formula	space group	method	energy of mixing from InGaS2 and InGaSe2 in the P21/m structure [meV/atom]
ordered In0.5Ga0.5Se0.25S0.75	Pm	HSE06	4.928